Simulation summary

SnSi5C6 [P3m1, trigonal], neutral vacancy on the C sublattice (site 2 of 6), 48-atom host supercell by vdW-DF → computed widest band gap in the vicinity of the Fermi level 0.349 eV, computed HOMO-LUMO energy gap ΔE_HL 0.349 eV
YNbO4 [P2/c], neutral H interstitial, 24-atom cell, from the pure elements by DFT-PBE → formation enthalpy 1.70 eV
FeAl [Pm-3m, cubic], (110) face, 8.0 Å thick film by DFT-PBEsol → net magnetic moment μ 0.67 μB per atom
Hf3ZrN4 [Pm-3m] by DFT-PBEsol → density 12.32 g/cm³, mean nearest-neighbor separation 2.257 Å, lattice parameter a 4.514 Å, mean interatomic distance between hafnium and its 6 nearest neighbouring atoms 2.257 Å, mean interatomic distance between zirconium and its 6 nearest neighbouring atoms 2.257 Å
tetragonal LaC2 [I4/mmm, tetragonal], (001) face, 16.3 Å thick film by DFT-r2SCAN → work function 3.90 eV
InP, (110) film, about 8 Å thick, with Sb for the outermost P by PBE0@PBE → computed E_g 1.74 eV
Bi2RuFeO6 [R3, rhombohedral] by DFT-PBEsol → electronic density of states near the Fermi level (within about 0.4 eV) 0.694 states/eV per atom, spin polarization near E_F -3.70 %, largest on-site spin moment 3.598 Bohr magnetons
zincblende ZnTe, (110) face, 8.7 Å thick film by HSE06@PBE → CBM depth below vacuum 3.07 eV; vs expt.: ZnTe (cubic, F-43m): electron affinity 3.5 eV
Cd2SSe [P3m1, trigonal] by DFT-PBE → E_form -0.64 eV atom⁻¹
Zn2PI [R3m, rhombohedral], nanosheet, 3-layer-thick film by rev-vdW-DF2 (remark: doubtful: the result may have an error that comes from the set-up or the analysis) → IP 4.18 eV
Zr2SiGeO8 [I-4, tetragonal], neutral vacancy on the Zr sublattice (site 2 of 2), 24-atom host supercell by r2SCAN+rVV10 → computed widest band gap in the vicinity of the Fermi level 3.120 eV, computed HOMO-LUMO energy gap ΔE_HL 0.000 eV
Si6Ge5C [P1, triclinic] by GFN1-xTB (tight binding) → mean atomic volume 20.9 Å3/atom